molybdenum monoboride (001) on a SrZn$_2$As$_2$ (0001) substrate | r²SCAN+rVV10 (remark: this method failed a lab check: work of separation) | work of separation 1.43 J/m²
I-42d CuGaSe2(110) on F-43m ZnSe(110) | r²SCAN+rVV10 with HSE06 band edges | valence offset (film less substrate) 0.729 eV | conduction offset (film less substrate) -0.249 eV; vs measured: the interface of ZnSe with CuGaSe2: valence band offset = 0.6 eV (in size, core-level XPS)
antimony triiodide (01$\bar{1}$2) with an Y$_3$Ge$_5$ (010) overlayer | r²SCAN+rVV10 with HSE06 band edges (remark: this method failed a lab check: a barrier's change between two metals on one substrate) | electron barrier 0.816 eV | hole barrier 1.37 eV
P-6m2 WN(10-10) on R-3m CaCN2(01-12) | r²SCAN+rVV10 (remark: this method failed a lab check: work of separation) | work of separation 0.706 J/m²
Ba$_2$BiSbO$_6$ (11$\bar{2}$0) on a silica (100) [P4$_1$2$_1$2] substrate | r²SCAN+rVV10 | shortest distance across 1.61 Å
R-3m YOF(0001) on P63/mmc MoSe2(0001) | r²SCAN+rVV10 | work of separation 0.285 J/m² | shortest distance across 3.02 Å | interface dipole -0.0676 eV
CuBS$_2$ (110) with a CaIn$_2$P$_2$ (0001) overlayer | r²SCAN+rVV10 with HSE06 band edges | valence offset (film less substrate) 1.38 eV | conduction offset (film less substrate) -0.216 eV
xenon (111) on a BBO (11$\bar{2}$0) substrate | r²SCAN+rVV10 | work of separation 0.221 J/m² | shortest distance across 3.27 Å | interface dipole 0.0751 eV